Simulation summary

BEEF-vdW gives a neutral Ta-on-W antisite (site 3 of 3) in TaW3Mo2N6 (Cm) (36-atom cell, from the pure elements) (remark: doubtful: it includes the strain energy of another functional's geometry) an energy of formation of -2.18 eV. GGA-PBEsol gives a neutral Si vacancy (site 3 of 5) in Pt7PdGe3Si5 (Pm) (32-atom cell, from the pure elements) an energy of formation of 1.49 eV. PET-OMat-S (machine-learned potential) predicts that Ta_Nb[0] in TaNbCo₃Al₃ (P4mm) (32-site supercell, all Δμ = 0 relative to the elemental phases) has an energy of formation of 0.17 eV. optPBE-vdW gives Sn_Ge[0] (site 1 of 5) in Sn₂Ge₅Si (Pmm2) (32-site supercell, all Δμ = 0 relative to the elemental phases) (remark: doubtful: it includes the strain energy of another functional's geometry) an energy of formation of 0.41 eV. GGA-PBEsol gives V_Pt[0] in Li₂PtF₆ (P4₂/mnm) (36-site supercell, all Δμ = 0 relative to the elemental phases) (remark: doubtful: the cell, or its vacuum, may be too small for this result) an energy of formation of 9.87 eV. r²SCAN predicts that V_Pt[0] (site 2 of 3) in Y₂Pt₄CuGe₃ (P4̄m2) (30-site supercell, all Δμ = 0 relative to the elemental phases) has an energy of formation of 1.15 eV. r²SCAN gives Ga_In[0] (site 2 of 2) in In₃Ga₃Al₂P₈ (P4̄) (32-site supercell, all Δμ = 0 relative to the elemental phases) an energy of formation of -0.24 eV. HSE predicts that Zr_Hf[0] in HfZr₂TaN₄ (P6̄m2) (32-site supercell, all Δμ = 0 relative to the elemental phases) (remark: doubtful: it includes the strain energy of another functional's geometry) has an energy of formation of -0.10 eV. HSE gives Se_Te[0] (site 1 of 2) in Zn₅Se₃Te₂ (R3m) (40-site supercell, all Δμ = 0 relative to the elemental phases) (remark: doubtful: it includes the strain energy of another functional's geometry) an energy of formation of -0.64 eV. LDA predicts that Oᵢ[0] in In₂Al₅AsSb₆ (Imm2) (28-site supercell, all Δμ = 0 relative to the elemental phases) (remark: doubtful: it includes the strain energy of another functional's geometry) has an energy of formation of -2.52 eV. HSE predicts that V_Ba[0] in BaPt₂Sb₂ (C2/m) (40-site supercell, all Δμ = 0 relative to the elemental phases) (remark: doubtful: it includes the strain energy of another functional's geometry) has an energy of formation of 3.88 eV. MACE-MPA-0 (machine-learned potential) predicts that a neutral La vacancy in LaNi2Si2 (P4/nmm) (30-atom cell, from the pure elements) has an energy of formation of 4.35 eV. GGA-PBEsol gives V_Sn[0] (6-fold site) in AgTlSn₂Cl₆ (P1) (30-site supercell, all Δμ = 0 relative to the elemental phases) an energy of formation of 1.54 eV. GGA-PBEsol predicts that Heᵢ[0] in CsRbAuP (Ama2) (32-site supercell, all Δμ = 0 relative to the elemental phases) has an energy of formation of 0.61 eV. PET-MAD-S 1.6 (machine-learned potential) predicts that V_Se[0] (next to 1 Hg and 3 Zn) in HgZn₂S₂Se (P3m1) (36-site supercell, all Δμ = 0 relative to the elemental phases) has an energy of formation of 2.46 eV. r²SCAN gives V_N[0] (site 4 of 4) in Y₆ScGaN₈ (R3̄m) (48-site supercell, all Δμ = 0 relative to the elemental phases) an energy of formation of 3.82 eV. vdW-DF gives a neutral Te-on-Pt antisite in TaPtTe5 (Cmcm) (42-atom cell, from the pure elements) (remark: doubtful: it includes the strain energy of another functional's geometry) an energy of formation of 2.67 eV. PET-OMat-S (machine-learned potential) gives V_Se[0] in LaYSeS (R3m) (28-site supercell, all Δμ = 0 relative to the elemental phases) an energy of formation of 4.17 eV. r²SCAN predicts that V_Mo[0] in La₂MoO₆ (P2₁/c) (36-site supercell, all Δμ = 0 relative to the elemental phases) has an energy of formation of 14.96 eV. LDA gives a neutral Cu interstitial in Ca2Pb (Pnma) (24-atom cell, Pb-rich) (remark: doubtful: it includes the strain energy of another functional's geometry) an energy of formation of 1.24 eV. PET-OMat-S+D3(BJ) (machine-learned potential) gives Ga_In[0] (site 6 of 7) in In₇GaSe₆S₂ (P1) (32-site supercell, all Δμ = 0 relative to the elemental phases) an energy of formation of 0.01 eV. HSE predicts that V_Hg[0] in beta-Hg (I4/mmm) (32-site supercell, all Δμ = 0 relative to the elemental phases) (remark: doubtful: it includes the strain energy of another functional's geometry) has an energy of formation of -0.07 eV. HSE gives V_Ti[0] (site 3 of 3) in TiWCN (P3) (36-site supercell, all Δμ = 0 relative to the elemental phases) (remark: doubtful: it includes the strain energy of another functional's geometry) an energy of formation of 7.62 eV. HSE predicts that Bᵢ[0] in CoAl₃ (Cmcm) (supercell of 24 atoms, under aluminum-rich conditions) (remark: doubtful: it includes the strain energy of another functional's geometry) has an energy of formation of 2.40 eV.